[DFT-PBE] Hf2B2O7 (space group No. 12): crystal density = 7.24 g/cm3, E_compound − E_competing phases = 101 meV/atom, cohesive energy per atom = 7.15 eV atom⁻¹
[DFT-r2SCAN] lithium aluminium oxide (LiAlO2) (space group No. 59): crystal density = 3.42 g/cm3, E_compound − E_competing phases = 29 meV/atom, cohesive energy per atom = 5.65 eV atom⁻¹ [experiment: LiAlO2 (phase not stated): density = 2.554 g/cm³]
[r²SCAN+rVV10] lead monoselenide (PbSe) (space group No. 161): crystal density = 7.54 g/cm3, cohesive energy per atom = 3.45 eV atom⁻¹ [experiment: PbSe (Fm-3m): cohesive energy = 523 kJ/mol (heats of formation); PbSe (NaCl type, Fm-3m): density = 8.274 g/cm³ (300 K)]
[r²SCAN+U] NiCoFeO4 (space group No. 74): crystal density = 5.50 g/cm3, E_compound − E_competing phases = 41 meV/atom
[DFT-PBE] NaInS2 (space group No. 141): crystal density = 3.86 g/cm3, E_compound − E_competing phases = 58 meV/atom, cohesive energy per atom = 3.20 eV atom⁻¹
[r²SCAN+U] Li2CoO3 (space group No. 12): crystal density = 4.09 g/cm3, D(EF) = 0.071 per eV per atom
[DFT-PBE] K3Nb2W2O12 (space group P-4m2): crystal density = 5.73 g/cm3, E_compound − E_competing phases = 33 meV/atom, cohesive energy per atom = 6.08 eV atom⁻¹, D(EF) = 0.15 per eV per atom
[DFT-r2SCAN] K3FeO5 (space group No. 140): crystal density = 2.81 g/cm3, cohesive energy per atom = 3.78 eV atom⁻¹
[DFT-PBE] TiTa2Co3 (space group No. 166): crystal density = 11.91 g/cm3, E_compound − E_competing phases = 28 meV/atom, cohesive energy per atom = 6.38 eV atom⁻¹, D(EF) = 1.44 per eV per atom
[DFT-r2SCAN] HfMn6Ge6 (space group No. 71): crystal density = 8.53 g/cm3, E_compound − E_competing phases = 26 meV/atom, cohesive energy per atom = 4.01 eV atom⁻¹, D(EF) = 0.36 per eV per atom
[DFT-r2SCAN] TiFeCoAl (space group No. 216): crystal density = 6.59 g/cm3, E_compound − E_competing phases = -19 meV/atom, cohesive energy per atom = 4.88 eV atom⁻¹
[r²SCAN+U] Rb2CuMoCl6 (space group P-3m1): crystal density = 3.43 g/cm3, E_compound − E_competing phases = 14 meV/atom